formula; case; theory; remark; ¹⁷O quadrupolar coupling constant C_Q [MHz]
non-crystalline InGaZnO₄; "O atom (bonded to 1 Ga and 3 Zn; 3.14 Å from the defect) at interstitial H (charge +1; as a hydroxyl; nearest metals Ga at 2.5 Å, Ga at 2.6 Å, In at 2.6 Å, Ga at 2.9 Å and Zn at 3.1 Å)"; HSE06 on r2SCAN geometries; "such values missed their lab check; a learned potential made the glass"; 3.44